Calculated properties

formula & space group & case & functional & no. of unpaired e⁻ (charge -2) & no. of unpaired e⁻ (charge -3) \\
\hline
stannite CdCu2SiTe4 & I-42m, No. 121 & V_Si center & r2SCAN+rVV10 with HSE06 band edges & 2 & 1 \\